{"compound": "wolframite-type ScNbO4", "space_group": "P2/c", "system": "-2% uniaxial strain along [001]", "method": "r2SCAN+SOC", "volume [Å³ per atom]": 11.5}
{"compound": "ZnAsS₃", "space_group": "C2/m, monoclinic", "system": "+1.5% biaxial strain in the (001) plane, other dimensions held", "method": "DD-r2SCANH", "theoretical smallest direct gap [eV]": 3.155}
{"compound": "TaNb3C4", "space_group": "I4/mmm", "method": "PBEsol", "formation energy [eV per atom]": -0.65}
{"compound": "VGaO₄", "space_group": "P2/c, monoclinic", "method": "SevenNet-l3i5 (machine-learned potential)", "lowest optical phonon at the zone centre (negative if imaginary) [cm⁻¹]": 119.2}
{"compound": "In₂AsBi", "space_group": "I-42d, tetragonal", "method": "PET-MAD-S 1.6+D3(BJ) (machine-learned potential)", "bulk modulus [GPa]": 47}
{"compound": "GaSb3Se3Te3", "space_group": "Pm", "method": "r2SCAN+rVV10", "lattice constant a [Å]": 7.091, "lattice constant b [Å]": 4.048, "lattice constant c [Å]": 10.22, "density [g/cm³]": 6.074, "mean distance to the nearest neighbour [Å]": 2.739, "β of the conventional cell [°]": 100.5}
{"compound": "AgSbSn2", "space_group": "P4/mmm", "method": "HSE06", "density of states within about 0.2 eV of the Fermi level [states/eV per atom]": 0.562, "mean Fermi velocity [10⁵ m/s]": 8.190}
{"compound": "tetragonal WO3", "space_group": "P4/ncc", "system": "-3% uniaxial strain along [110]", "method": "r2SCAN", "remark": "without LO-TO splitting", "highest zone-center phonon frequency [cm⁻¹]": 1086}
{"compound": "perovskite AlTi₃C", "system": "-1.2% biaxial strain in the (001) plane", "method": "r2SCAN", "volume [Å³ per atom]": 14.2}
{"compound": "ordered Ca₀.₂₅Sr₀.₇₅S", "space_group": "P4/mmm, tetragonal", "system": "+3% biaxial strain in the (100) plane", "method": "r2SCAN+D3(BJ)-ATM", "static dielectric constant": 12.4}
{"compound": "Lu₂YF₃Br₆", "space_group": "C2/m, monoclinic", "method": "r2SCAN+D3(BJ)", "theoretical band gap [eV]": 4.13}
{"compound": "ordered Sn₀.₇₅Ge₀.₂₅O₂", "space_group": "P-4m2, tetragonal", "system": "+1% biaxial strain in the (110) plane", "method": "r2SCAN", "strain normal to the (110) plane [%]": -1.123}
{"compound": "Ag2Hg2P2Se7S", "space_group": "P1", "method": "PBEsol", "bulk modulus [GPa]": 35}
{"compound": "Sr₂BaO₃", "space_group": "Cmcm, orthorhombic", "method": "PBEsol", "mean electron effective mass [electron masses]": 0.70}
{"compound": "ordered Al₀.₈Ga₀.₂N", "space_group": "R-3m, rhombohedral", "method": "PBEsol", "lowest optical phonon at the zone centre (negative if imaginary) [cm⁻¹]": 135.1, "mean electronic relative permittivity": 5.623, "lattice thermal conductivity across the c axis at 300 K [W/(m K)]": 26.01, "long-wavelength refractive index (mean over directions)": 2.371, "birefringence (extraordinary less ordinary index)": -0.002}
{"compound": "TaHf₂Se₄Te₂", "space_group": "P3m1, trigonal", "system": "-0.5% uniaxial strain along [1-100]", "method": "rVV10", "lowest optical phonon at the zone centre (negative if imaginary) [cm⁻¹]": 17.92}
{"compound": "CuIrW₂", "space_group": "I4/mmm, tetragonal", "method": "r2SCAN", "density of states within about 0.2 eV of the Fermi level [states/eV per atom]": 1.013, "mean Fermi velocity [10⁵ m/s]": 3.286, "Drude plasma energy (mean over directions) [eV]": 5.324, "Drude plasma energy (in the basal plane) [eV]": 5.898, "Drude plasma energy (along c) [eV]": 3.933, "resistivity times mean free path, ρλ (mean over directions) [10⁻¹⁶ Ω m²]": 7.978}
{"compound": "Cs3In2I5", "space_group": "C2/m", "method": "PET-MAD-S 1.6 (machine-learned potential)", "remark": "without LO-TO splitting", "highest zone-center phonon frequency [cm⁻¹]": 78}
{"compound": "ScAuCs₂H₆", "space_group": "Cm, monoclinic", "method": "HSE06", "theoretical smallest direct gap [eV]": 3.249, "hole mass (harmonic mean over directions) [m_e]": 2.502, "shear modulus (Hill average) [GPa]": 4.11, "Young's modulus (Hill average) [GPa]": 11.14, "Poisson's ratio (Hill average)": 0.356, "longitudinal speed of sound in a polycrystal [km/s]": 2.224}
{"compound": "ordered Mg₀.₅Zn₀.₂₅Cd₀.₂₅Te", "space_group": "Pm, monoclinic", "method": "r2SCAN+SOC", "formation energy [eV per atom]": -0.79}
{"compound": "NaLaOSe", "space_group": "P4/nmm, tetragonal", "method": "r2SCAN", "volume [Å³ per atom]": 21.3}
{"compound": "ordered CdSn₀.₅Si₀.₅P₂", "space_group": "I-4, tetragonal", "system": "-1.2% biaxial strain in the (110) plane", "method": "r2SCAN", "remark": "without LO-TO splitting", "highest zone-center phonon frequency [cm⁻¹]": 469}
{"compound": "Cu₂CaGeSi", "space_group": "I4mm, tetragonal", "method": "HSE06", "theoretical band gap [eV]": 0.00}
{"compound": "Ti₃S₂Se₄", "space_group": "P3m1, trigonal", "system": "-0.5% biaxial strain in the (0001) plane", "method": "r2SCAN", "density of states within about 0.2 eV of the Fermi level [states/eV per atom]": 0.207}